thermal ALD of CoSi with dicarbonyl(cyclopentadienyl)cobalt(I) dosed before SiH3Cl on the (100) face of CoSi terminated by both cobalt and silicon, doses: 10 Pa for 2 s then 100 Pa for 10 s, with 5 s purges | a mean-field microkinetic model on RPBE//rev-vdW-DF2 (worse than guessing on published processes) (remark: this model missed its lab check; growth from the precursor alone may be false; the model has no sink for the precursor's carbon, so any that stays limits growth; some by-products' volatility is assumed; no growth of CoSi, with solid SiC favoured; that may be false, as this functional puts deposition too far uphill) | net number of Co atoms deposited per unit area per cycle at 300 °C 0.072 atoms/nm² | net number of Si atoms deposited per unit area per cycle at 300 °C 0.14 atoms/nm²